Q: What does rVV10 give for a neutral hafnium vacancy (V_{Hf}) in HfTaS2Te2 [P3m1] (simulation box of 24 atoms)?
A: The density of states within about 0.4 eV of the Fermi level is 0.518 states/eV per atom.

Task: estimate the N12 result for Co2AlSi [P21].
Answer: density of states within about 0.4 eV of the Fermi level 0.667 states/eV per atom, spin polarisation near the Fermi level -19.54 % and largest spin moment on one atom 0.424 μB